We ran PBEsol on HSE06 geometries on the Sn_Hf–Cu_i center in m-HfO2 (charge +2, spin 1/2, about C1 symmetry, nucleus: Hf with 7 O at 2.04 to 2.23 Å and 1 Cu at 2.56 Å, 2.56 Å from the atom with the most spin) (remark: hardly checked against measurements for such a metal; the isotropic part lacks core polarization) and found that its A_iso(¹⁷⁷Hf) is -5.35 MHz and its ¹⁷⁷Hf anisotropic hyperfine parameter b (A∥ = a + 2b) is -0.24 MHz. We ran HSE06 on the C_O–C_O center in HfZrO4 (space group Pc) (polar orthorhombic phase, Hf and Zr in alternate (001) planes, charge -1, spin 1/2, on the O site with 2 Hf and 2 Zr at a mean 2.19 Å and the O site with 2 Hf and 2 Zr at a mean 2.19 Å, about C1 symmetry, nucleus: Hf with 6 O at 2.05 to 2.26 Å and 1 C at 2.33 Å, 3.57 Å from the atom with the most spin) (remark: hardly checked against measurements for such a metal; this charge is never the stable one; the orbital term is left out, and may be large; the isotropic part lacks core polarization) and found that its A_iso(¹⁷⁷Hf) is 70.4 MHz and its ¹⁷⁷Hf anisotropic hyperfine parameter b (A∥ = a + 2b) is 3.94 MHz. When the point defect Sb_Hf in HfSiO4 (space group I41/amd) (charge -2, spin 1/2, about D2d symmetry, nucleus: Hf with 8 O at 2.03 to 2.39 Å, 3.64 Å from the atom with the most spin, mean of 4 alike) is calculated with r2SCAN on HSE06 geometries (remark: this charge is never the stable one; the isotropic part lacks core polarization), the A_iso(¹⁷⁷Hf) is -6.03 MHz and the ¹⁷⁷Hf anisotropic hyperfine parameter b (A∥ = a + 2b) is -0.67 MHz. When the point defect Hf_Ga in zincblende GaAs (charge 0, spin 1/2, about D2 symmetry, nucleus: Hf with 4 As at 2.58 to 2.59 Å, part of the defect and with the most spin) is calculated with DD-PBE0 on HSE06 geometries (remark: hardly checked against measurements for such a metal; the orbital term is left out, and may be large; the isotropic part lacks core polarization), the A_iso(¹⁷⁷Hf) is 8.69 MHz and the ¹⁷⁷Hf anisotropic hyperfine parameter b (A∥ = a + 2b) is 9.25 MHz.